Task: estimate the PBEsol+DMFT result for intermetallic YFeAl4(001) (Pmma, orthorhombic) (6.7 Å film).
Answer: largest lasting moment of a d shell in the paramagnet 0.610 μB, largest instantaneous moment of a d shell 1.769 μB and mass enhancement of the quasiparticles 1.329

Task: estimate the PBEsol+DMFT result for intermetallic Fe2ZnAl (I-4m2, tetragonal).
Answer: largest lasting moment of a d shell in the paramagnet 1.748 μB, largest instantaneous moment of a d shell 2.262 μB and mass enhancement of the quasiparticles 4.334

Q: What does PBEsol+DMFT give for intermetallic CrCoPt2 (I4/mmm, tetragonal) (remark: not the ground state)?
A: The largest lasting moment of a d shell in the paramagnet is 2.996 μB and the largest instantaneous moment of a d shell is 3.401 μB.

Task: estimate the PBEsol+DMFT result for a neutral Cr vacancy defect in Cu2Cr3AsS8 (R-3m, rhombohedral) (28-atom cell).
Answer: largest lasting moment of a d shell in the paramagnet 2.869 μB and largest instantaneous moment of a d shell 3.150 μB

Q: What does PBEsol+DMFT give for a neutral Sb vacancy defect in CoNi2Sb (cobalt nickel antimonide) (P4/mmm, tetragonal) (32-atom cell)?
A: The largest lasting moment of a d shell in the paramagnet is 1.085 μB and the largest instantaneous moment of a d shell is 1.638 μB.

Q: What does PBEsol+DMFT give for intermetallic Pt4Ni5(100) (I4/mmm, tetragonal) (3.9 Å film)?
A: The largest lasting moment of a d shell in the paramagnet is 0.746 μB, the largest instantaneous moment of a d shell is 1.054 μB and the mass enhancement of the quasiparticles is 2.976.

Task: estimate the PBEsol+DMFT result for the (010) surface of CrCo2 (Cmcm) (12.8 Å film).
Answer: largest lasting moment of a d shell in the paramagnet 0.551 μB, largest instantaneous moment of a d shell 2.188 μB and mass enhancement of the quasiparticles 1.667

Task: estimate the PBEsol+DMFT result for YMn3AlGa3O12 (R-3, rhombohedral) (remark: not the ground state).
Answer: largest lasting moment of a d shell in the paramagnet 3.957 μB and largest instantaneous moment of a d shell 4.034 μB

Task: estimate the PBEsol+DMFT result for Nb substituting for Hg in stannite Cu2HgGeS4 (I-42m) (1 in 5).
Answer: largest lasting moment of a d shell in the paramagnet 1.010 μB and largest instantaneous moment of a d shell 1.752 μB

Task: estimate the PBEsol+DMFT result for Zr substituting for Sc in MgSc2Co (P4/mmm) (1 in 16).
Answer: largest lasting moment of a d shell in the paramagnet 0.497 μB and largest instantaneous moment of a d shell 1.485 μB

Task: estimate the PBEsol+DMFT result for MnC6N6H8O2 (C2/m).
Answer: largest lasting moment of a d shell in the paramagnet 4.790 μB and largest instantaneous moment of a d shell 4.812 μB

Task: estimate the PBEsol+DMFT result for a substitutional S impurity at the P site in SrFe2P4 (strontium iron phosphide) (I4/mmm, tetragonal) (1 in 16).
Answer: largest lasting moment of a d shell in the paramagnet 0.261 μB and largest instantaneous moment of a d shell 1.687 μB

Task: estimate the PBEsol+DMFT result for intermetallic Ti2Ni2GaBi (I-42d, tetragonal).
Answer: largest lasting moment of a d shell in the paramagnet 0.034 μB and largest instantaneous moment of a d shell 1.633 μB

Q: What does PBEsol+DMFT give for intermetallic Fe5Sn(10-10) (P-3m1, trigonal) (7.1 Å film)?
A: The largest lasting moment of a d shell in the paramagnet is 2.497 μB and the largest instantaneous moment of a d shell is 2.706 μB.

Task: estimate the PBEsol+DMFT result for a substitutional N impurity at the O site (site 1 of 2) in Nb4O5 (niobium oxide) (P42/nmc, tetragonal) (5% N).
Answer: largest lasting moment of a d shell in the paramagnet 0.129 μB and largest instantaneous moment of a d shell 1.581 μB

Q: What does PBEsol+DMFT give for a substitutional Mo impurity at the Cr site in V2CrS6 (vanadium chromium sulfide) (P-1, triclinic) (1 in 4)?
A: The largest lasting moment of a d shell in the paramagnet is 2.452 μB and the largest instantaneous moment of a d shell is 2.873 μB.

Q: What does PBEsol+DMFT give for intermetallic Ta3FeIr4 (Cmmm, orthorhombic)?
A: The largest lasting moment of a d shell in the paramagnet is 1.649 μB and the largest instantaneous moment of a d shell is 2.222 μB.

Q: What does PBEsol+DMFT give for a substitutional Ru impurity at the Cu site in chalcopyrite CuBS2 (1 in 10)?
A: The largest lasting moment of a d shell in the paramagnet is 0.769 μB and the largest instantaneous moment of a d shell is 1.343 μB.

Task: estimate the PBEsol+DMFT result for a neutral Fe vacancy defect (next to 4 Fe and 4 Mn) in intermetallic MnFe3Co (I4mm, tetragonal) (25-atom cell).
Answer: largest lasting moment of a d shell in the paramagnet 2.219 μB and largest instantaneous moment of a d shell 2.864 μB

Task: estimate the PBEsol+DMFT result for ZrRhGa (P-62m).
Answer: largest lasting moment of a d shell in the paramagnet 0.086 μB, largest instantaneous moment of a d shell 1.228 μB and mass enhancement of the quasiparticles 1.034

Q: What does PBEsol+DMFT give for the (101) surface of V5Se4 (I4/m) (6.2 Å film)?
A: The largest lasting moment of a d shell in the paramagnet is 0.986 μB, the largest instantaneous moment of a d shell is 2.204 μB and the mass enhancement of the quasiparticles is 1.681.

Task: estimate the PBEsol+DMFT result for the (100) surface of MnBiS2Br (C2/m) (12.5 Å film) (remark: not the ground state).
Answer: largest lasting moment of a d shell in the paramagnet 4.840 μB and largest instantaneous moment of a d shell 4.856 μB

Q: What does PBEsol+DMFT give for intermetallic Fe5Al6 (Immm, orthorhombic)?
A: The largest lasting moment of a d shell in the paramagnet is 1.613 μB, the largest instantaneous moment of a d shell is 2.123 μB and the mass enhancement of the quasiparticles is 2.614.

Q: What does PBEsol+DMFT give for a neutral Mn-on-Pt antisite in intermetallic MnPtCu2 (P4/mmm, tetragonal) (32-atom cell)?
A: The largest lasting moment of a d shell in the paramagnet is 3.823 μB and the largest instantaneous moment of a d shell is 3.927 μB.